At the r²SCAN level, SrCaPd2Ga (C2) (1 + 1 superlattice) shows a density of electronic states g(E) within roughly 0.4 eV on either side of the Fermi level of 0.451 states/eV per atom. According to HSE06, YPdAsP (P4/nmm) has a density of electronic states g(E) within roughly 0.4 eV on either side of the Fermi level of 0.544 states/eV per atom. At the GGA-PBEsol level, BaPdRuSiGe (C222) (1:1 superlattice) shows a density of electronic states g(E) within roughly 0.4 eV on either side of the Fermi level of 0.397 states/eV per atom. According to LDA, MgCdTeSe (P4/mmm) (1:1 superlattice) has a density of electronic states g(E) within roughly 0.4 eV on either side of the Fermi level of 0.249 states/eV per atom. At the WC level, Sc<sub>2</sub>CoNiZn<sub>2</sub> (Pmma) (1:1 superlattice) shows a density of electronic states g(E) within roughly 0.4 eV on either side of the Fermi level of 0.855 states/eV per atom. At the GGA-PBEsol level, ScPtPdZn (I-4m2) shows a density of electronic states g(E) within roughly 0.4 eV on either side of the Fermi level of 0.373 states/eV per atom. At the rVV10 level, HfNbSeSTe<sub>2</sub> (P3m1) (1:1 superlattice) shows a density of electronic states g(E) within roughly 0.4 eV on either side of the Fermi level of 0.525 states/eV per atom, a G<sub>Hill</sub> of 20.95 GPa, a VRH-averaged elastic modulus E of 52.13 GPa, a second-order elastic constant C<sub>11</sub> of 88.01 GPa, a second-order elastic constant C<sub>12</sub> of 18.37 GPa and a second-order elastic constant C<sub>13</sub> of 15.18 GPa. At the SG4 level, CuAgAs2S2 (Pmc21) (1 + 1 superlattice) shows a density of electronic states g(E) within roughly 0.4 eV on either side of the Fermi level of 0.112 states/eV per atom. According to r2SCAN-L, Au<sub>3</sub>PdIn (P3m1) has a density of electronic states g(E) within roughly 0.4 eV on either side of the Fermi level of 0.339 states/eV per atom. At the AM05 level, CoPdB<sub>2</sub> (Pmc2<sub>1</sub>) (1:1 superlattice) shows a density of electronic states g(E) within roughly 0.4 eV on either side of the Fermi level of 0.497 states/eV per atom. At the mBEEF level, CoNiAu<sub>2</sub>Cu<sub>2</sub>In<sub>2</sub> (P-4m2) (1:1 superlattice) (remark: not the ground state) shows a density of electronic states g(E) within roughly 0.4 eV on either side of the Fermi level of 0.376 states/eV per atom, a spin polarization P close to the Fermi level of -5.03 % and a maximum spin magnetic moment on a single atom of 1.858 Bohr magnetons. At the rev-vdW-DF2+SOC level, Ir<sub>4</sub>Co<sub>3</sub>Ni<sub>3</sub> (P4/mmm) (1:1 superlattice) shows a density of electronic states g(E) within roughly 0.4 eV on either side of the Fermi level of 1.423 states/eV per atom, a maximum spin magnetic moment on a single atom of 1.417 Bohr magnetons and a largest orbital moment magnitude on any atom of 0.073 Bohr magnetons. According to WC, TaNbN<sub>2</sub> (Pmma) (1:1 superlattice) has a density of electronic states g(E) within roughly 0.4 eV on either side of the Fermi level of 0.198 states/eV per atom. According to r²SCAN, TaNbCo4 (F-43m) (1 + 1 superlattice) has a density of electronic states g(E) within roughly 0.4 eV on either side of the Fermi level of 1.388 states/eV per atom. According to HISS, Pd<sub>3</sub>Cu<sub>2</sub> (R-3m) has a density of electronic states g(E) within roughly 0.4 eV on either side of the Fermi level of 0.605 states/eV per atom. At the MS-PBEl level, Ru<sub>3</sub>P<sub>2</sub> (P-3m1) shows a density of electronic states g(E) within roughly 0.4 eV on either side of the Fermi level of 0.562 states/eV per atom.